Computed values

Within MACE-MPA-0 (machine-learned potential), La1 O7 Si2 Y1 in C2 is found to have a cell volume per atom of 14 Å3/atom. Within DFT-PBEsol, the (100) surface of Pt4Pd4Bi in I4/mmm (16.9 Å film) is found to have an electronic density of states near the Fermi level (within about 0.2 eV) of 1.160 states/eV per atom. the I1 Mg1 Sb1 Se2(100) surface in C2/m (19.8 Å thick layer) was studied in DFT-HSE06, where its calculated E_gap equals 1.6 eV. Within DFT (LDA), a 2D sheet of Hf1 Sb1 Te4 in C2/m (2L) is found to have an electronic density of states near the Fermi level (within about 0.2 eV) of 0.419 states/eV per atom.